Compound & Symmetry & System & Functional & Remark & ⁶⁷Zn Fermi contact parameter a [MHz] & Axial hyperfine parameter b(⁶⁷Zn) (where A∥ = a + 2b) [MHz] \\
\hline
zincite (ZnO) & - & ruthenium replacing zinc (RuZn), charge +1, spin 5/2, about C3v symmetry, nucleus: Zn with 4 O at 1.95 to 2.01 Å, 3.3 Å from the atom with the most spin, mean of 6 alike & PBEsol on HSE06 geometries & the isotropic part lacks core polarization & 0.97 & 0.28 \\
InGaZnO4 (indium gallium zinc oxide) & P2/m, monoclinic & oxygen-hafnium pair (O(i)–Hf(In)), Ga and Zn ordered in rows, charge 0, spin 1/2, on the In site with 6 O at a mean 2.19 Å, about Cs symmetry, nucleus: Zn with 6 O at 2.02 to 2.26 Å, 2.07 Å from the atom with the most spin & PBEsol on HSE06 geometries & this charge is never the stable one; the isotropic part lacks core polarization & -15.8 & 0.79 \\
c-Si & - & iron-zinc pair (Fe(i)–Zn(Si)), charge -1, spin 3/2, about C3v symmetry, nucleus: Zn with 4 Si at 2.29 to 2.42 Å and 1 Fe at 2.46 Å, part of the defect, 2.46 Å from the atom with the most spin & HSE06 & the isotropic part lacks core polarization & -3.44 & -0.43 \\